Calculated properties

crystal  system  method  remark  segregation energy from the film's middle (negative if favorable) [eV per Ta]
substrate-free ZrO2 film 6 cation layers thick, cut parallel to the (-111) plane of the monoclinic P21/c crystal  bare, with 1 Ta-for-Zr and 1 N-for-O substitutions per 44 Å² cell in the outermost cation layer  r2SCAN+rVV10  this method missed its lab check  -0.388